Within r2SCAN+U, Nd2CoMnO6 in P21/c is found to have a maximum phonon frequency of 656 cm^-1, a zone-center wavenumber νLO of the highest longitudinal mode of 629 cm^-1, an arithmetic mean of the phonon frequencies of 332 cm^-1, a Debye temperature from the mean phonon frequency of 637 K, a widest phononic band gap of 8 cm^-1 and a ZPE of 61.8 meV per atom. BaFe2Al9 in P6/mmm was studied in r2SCAN, where its maximum phonon frequency equals 463 cm^-1, its arithmetic mean of the phonon frequencies equals 233 cm^-1, its Debye temperature from the mean phonon frequency equals 446 K, its widest phononic band gap equals 79 cm^-1, its ZPE equals 43.3 meV per atom and its cV(298 K) equals 0.542 kJ/(kg K). B2AsP in I-42d was studied in r2SCAN, where its maximum phonon frequency equals 793 cm^-1, its zone-center wavenumber νLO of the highest longitudinal mode equals 793 cm^-1, its arithmetic mean of the phonon frequencies equals 495 cm^-1, its Debye temperature from the mean phonon frequency equals 949 K, its widest phononic band gap equals 162 cm^-1 and its ZPE equals 92.0 meV per atom. La2Ni2O5 in C2/c was studied in r2SCAN+U, where its maximum phonon frequency equals 700 cm^-1, its zone-center wavenumber νLO of the highest longitudinal mode equals 700 cm^-1, its arithmetic mean of the phonon frequencies equals 302 cm^-1, its Debye temperature from the mean phonon frequency equals 579 K, its widest phononic band gap equals 20 cm^-1 and its ZPE equals 56.1 meV per atom. Within r2SCAN+U, AgNiAlF6 in P-31c is found to have a maximum phonon frequency of 653 cm^-1, a zone-center wavenumber νLO of the highest longitudinal mode of 653 cm^-1, an arithmetic mean of the phonon frequencies of 302 cm^-1, a Debye temperature from the mean phonon frequency of 580 K, a widest phononic band gap of 52 cm^-1 and a ZPE of 56.2 meV per atom. Within r2SCAN+rVV10, Ca3P2 in C2/m is found to have a maximum phonon frequency of 366 cm^-1, a zone-center wavenumber νLO of the highest longitudinal mode of 366 cm^-1, an arithmetic mean of the phonon frequencies of 192 cm^-1, a Debye temperature from the mean phonon frequency of 369 K, a widest phononic band gap of 0 cm^-1 and a ZPE of 35.8 meV per atom. NaLiNb2Se4 in P-3m1 was studied in r2SCAN, where its maximum phonon frequency equals 391 cm^-1, its zone-center wavenumber νLO of the highest longitudinal mode equals 391 cm^-1, its arithmetic mean of the phonon frequencies equals 193 cm^-1, its Debye temperature from the mean phonon frequency equals 370 K, its widest phononic band gap equals 0 cm^-1 and its ZPE equals 35.9 meV per atom. BaLaCuO2(BO3) in P4bm was studied in r2SCAN, where its maximum phonon frequency equals 1319 cm^-1, its zone-center wavenumber νLO of the highest longitudinal mode equals 1312 cm^-1, its arithmetic mean of the phonon frequencies equals 373 cm^-1, its Debye temperature from the mean phonon frequency equals 715 K, its widest phononic band gap equals 281 cm^-1 and its ZPE equals 69.3 meV per atom. Sr3Se2S in P-3m1 was studied in r2SCAN+rVV10, where its maximum phonon frequency equals 265 cm^-1, its zone-center wavenumber νLO of the highest longitudinal mode equals 265 cm^-1, its arithmetic mean of the phonon frequencies equals 134 cm^-1, its Debye temperature from the mean phonon frequency equals 257 K, its widest phononic band gap equals 0 cm^-1 and its ZPE equals 24.9 meV per atom. Bi2ZnFeO6 in R3 was studied in r2SCAN+U (remark: may be too low, without LO-TO splitting), where its maximum phonon frequency equals 593 cm^-1. AgSi2BO6 in C2/c was studied in r2SCAN, where its maximum phonon frequency equals 1228 cm^-1, its zone-center wavenumber νLO of the highest longitudinal mode equals 1228 cm^-1, its arithmetic mean of the phonon frequencies equals 537 cm^-1, its Debye temperature from the mean phonon frequency equals 1031 K, its widest phononic band gap equals 27 cm^-1 and its ZPE equals 99.9 meV per atom. Sr6TiO8 in Fm-3m was studied in r2SCAN, where its maximum phonon frequency equals 550 cm^-1, its arithmetic mean of the phonon frequencies equals 262 cm^-1, its Debye temperature from the mean phonon frequency equals 503 K, its widest phononic band gap equals 9 cm^-1, its ZPE equals 48.8 meV per atom and its cV(298 K) equals 0.458 kJ/(kg K). beta-BaZn2P2 was studied in r2SCAN (remark: may be too low, without LO-TO splitting), where its maximum phonon frequency equals 320 cm^-1. CuMnP2S6 in C2 was studied in r2SCAN+rVV10 (remark: may be too low, without LO-TO splitting), where its maximum phonon frequency equals 604 cm^-1. Within r2SCAN+rVV10, Rb2LiRhBr6 in P-3m1 is found to have a maximum phonon frequency of 338 cm^-1, a zone-center wavenumber νLO of the highest longitudinal mode of 338 cm^-1, an arithmetic mean of the phonon frequencies of 121 cm^-1, a Debye temperature from the mean phonon frequency of 232 K, a widest phononic band gap of 34 cm^-1 and a ZPE of 22.5 meV per atom. Within r2SCAN, BiInIrO6 in P-31c (remark: may be too low, without LO-TO splitting) is found to have a maximum phonon frequency of 663 cm^-1.